Computed values

BiCdAsBr2 (P3m1, trigonal) was studied in r2SCAN+D4, where its density ρ equals 5.98 g/cm3 and its ΔE vs. competing phases equals 50 meV atom⁻¹.

Within r²SCAN, CaIrO3-type calcium titanate (without spin polarization) is found to have a density ρ of 4.12 g/cm3 and a cohesive energy (E_coh) of 6.43 eV/atom. Experimentally, CaTiO3 (perovskite, Pnma) has a density of 4.01 g/cm³ (specific gravity).

Zr(SO4)(SeO3) (P3, trigonal) was studied in GGA-PBEsol, where its density ρ equals 3.19 g/cm3.

Within r²SCAN, YZnAsO (P4/nmm, tetragonal) is found to have a density ρ of 5.91 g/cm3, a ΔE vs. competing phases of -27 meV atom⁻¹ and a cohesive energy (E_coh) of 4.86 eV/atom.

Within r2SCAN+rVV10, PdGe2Se2 (R-3, rhombohedral) is found to have a density ρ of 6.32 g/cm3, a ΔE vs. competing phases of 70 meV atom⁻¹, a cohesive energy (E_coh) of 3.89 eV/atom and a DOS at EF of 0.14 per eV per atom.

Within r²SCAN, monoclinic scandium oxyfluoride is found to have a density ρ of 3.87 g/cm3, a ΔE vs. competing phases of -28 meV atom⁻¹ and a cohesive energy (E_coh) of 6.66 eV/atom.

IrGe (Pnma, orthorhombic) was studied in r²SCAN, where its density ρ equals 14.03 g/cm3, its ΔE vs. competing phases equals -17 meV atom⁻¹, its cohesive energy (E_coh) equals 5.82 eV/atom and its DOS at EF equals 0.52 per eV per atom.

ZrTiGe2 (Cmcm) was studied in r²SCAN, where its density ρ equals 6.43 g/cm3, its ΔE vs. competing phases equals 113 meV atom⁻¹, its cohesive energy (E_coh) equals 5.24 eV/atom and its DOS at EF equals 0.35 per eV per atom.

Within r²SCAN, NaPdAg (Imma, orthorhombic) is found to have a density ρ of 6.82 g/cm3 and a DOS at EF of 0.29 per eV per atom.

Within r²SCAN, KNaMg2H3F3 (R32) is found to have a density ρ of 2.34 g/cm3, a ΔE vs. competing phases of 32 meV atom⁻¹ and a cohesive energy (E_coh) of 3.41 eV/atom.

Within r2SCAN+rVV10, Ruddlesden-Popper Ba2ZrO4 (I4/mmm) is found to have a density ρ of 6.08 g/cm3, a ΔE vs. competing phases of -8 meV atom⁻¹ and a cohesive energy (E_coh) of 6.57 eV/atom.

Within r²SCAN, RbAu (Cmcm) is found to have a density ρ of 6.51 g/cm3, a ΔE vs. competing phases of -13 meV atom⁻¹ and a cohesive energy (E_coh) of 2.41 eV/atom. When RbAu (CsCl type, Pm-3m) is measured, the density is 6.78 g/cm³.

Mg3SbAs (R-3, rhombohedral) was studied in r²SCAN, where its density ρ equals 3.57 g/cm3, its ΔE vs. competing phases equals 71 meV atom⁻¹ and its cohesive energy (E_coh) equals 2.69 eV/atom.

CaCd2 (Imma) was studied in r²SCAN, where its density ρ equals 5.64 g/cm3, its ΔE vs. competing phases equals -41 meV atom⁻¹, its cohesive energy (E_coh) equals 1.78 eV/atom and its DOS at EF equals 0.58 per eV per atom.

ThCuSi (P-6m2) was studied in r²SCAN, where its density ρ equals 8.87 g/cm3, its ΔE vs. competing phases equals -55 meV atom⁻¹, its cohesive energy (E_coh) equals 5.51 eV/atom and its DOS at EF equals 0.60 per eV per atom.

Within r²SCAN, YGe2 (I41/amd, tetragonal) is found to have a density ρ of 5.96 g/cm3 and a DOS at EF of 0.35 per eV per atom.

Within r²SCAN, lanthanum metaphosphate (LaP3O9) (C2221, orthorhombic) is found to have a density ρ of 3.42 g/cm3, a ΔE vs. competing phases of -10 meV atom⁻¹ and a cohesive energy (E_coh) of 5.78 eV/atom. Measurements on LaP3O9 (amorphous) find a density of 3.26 g/cm³ (melt-quenched glass).

beta-gallium selenide was studied in r2SCAN+D4, where its density ρ equals 5.00 g/cm3 and its ΔE vs. competing phases equals -92 meV atom⁻¹. Experimentally, it has a density of 5.03 g/cm³ (hexagonal).

Within r²SCAN, VO (P63/mmc) is found to have a density ρ of 5.74 g/cm3 and a cohesive energy (E_coh) of 5.97 eV/atom. When VO (Fm-3m) is measured, the cohesive energy is 6.193 eV per atom (heats of formation). When VO (cubic, defect NaCl type, Fm-3m) is measured, the density is 5.76 g/cm³.

Within r2SCAN+rVV10, Ti3PdPt2Ge3 (P3m1, trigonal) is found to have a density ρ of 9.15 g/cm3, a ΔE vs. competing phases of 28 meV atom⁻¹ and a cohesive energy (E_coh) of 5.71 eV/atom.

Within r²SCAN, RhNbO4 (I41md, tetragonal) is found to have a density ρ of 6.42 g/cm3 and a cohesive energy (E_coh) of 5.94 eV/atom.

Within r²SCAN, LiAl3 (P4/mmm, tetragonal) is found to have a density ρ of 2.24 g/cm3, a ΔE vs. competing phases of 45 meV atom⁻¹, a cohesive energy (E_coh) of 3.14 eV/atom and a DOS at EF of 0.35 per eV per atom.

tin monoxide (SnO) (Cmcm, orthorhombic) was studied in r2SCAN+rVV10, where its density ρ equals 5.22 g/cm3, its ΔE vs. competing phases equals 109 meV atom⁻¹ and its cohesive energy (E_coh) equals 4.51 eV/atom. As measured, SnO (P4/nmm) has a cohesive energy of 837.1 kJ/mol, or 4.338 eV per atom (standard enthalpy of atomisation at 298 K). As measured, SnO (tetragonal, P4/nmm) has a density of 6.45 g/cm³ (298 K).

Na3SrPd (Cmcm, orthorhombic) was studied in r2SCAN+rVV10, where its density ρ equals 2.62 g/cm3 and its ΔE vs. competing phases equals 29 meV atom⁻¹.

Within r²SCAN, θ-copper dialuminide (I4/mcm, tetragonal) is found to have a density ρ of 4.52 g/cm3, a ΔE vs. competing phases of 52 meV atom⁻¹, a cohesive energy (E_coh) of 3.85 eV/atom and a DOS at EF of 0.32 per eV per atom. Experiment gives it a density of 4.36 g/cm³ (θ).

Within optB86b-vdW, NaZnP (Pnma, orthorhombic) is found to have a density ρ of 3.75 g/cm3 and a ΔE vs. competing phases of 12 meV atom⁻¹.

Within r2SCAN+rVV10, SrRuH8 (Pmmn) is found to have a density ρ of 3.65 g/cm3 and a cohesive energy (E_coh) of 3.03 eV/atom.

Zr5Tl3Sn (P63/mcm, hexagonal) was studied in r²SCAN, where its density ρ equals 9.62 g/cm3, its ΔE vs. competing phases equals 47 meV atom⁻¹, its cohesive energy (E_coh) equals 4.48 eV/atom and its DOS at EF equals 0.97 per eV per atom.

LiNi2Al4 (P4/mmm) was studied in r²SCAN, where its density ρ equals 4.07 g/cm3, its cohesive energy (E_coh) equals 4.09 eV/atom and its DOS at EF equals 0.342 per eV per atom.

Li2PtP (R3m, rhombohedral) was studied in r²SCAN, where its density ρ equals 6.79 g/cm3, its ΔE vs. competing phases equals -33 meV atom⁻¹, its cohesive energy (E_coh) equals 3.87 eV/atom and its DOS at EF equals 0.27 per eV per atom.

ilmenite zinc metastannate was studied in r²SCAN, where its density ρ equals 6.76 g/cm3 and its cohesive energy (E_coh) equals 4.37 eV/atom.

Within r²SCAN, LiMgZnAl (F-43m, cubic) (without spin polarization) is found to have a density ρ of 3.20 g/cm3 and a DOS at EF of 0.198 per eV per atom.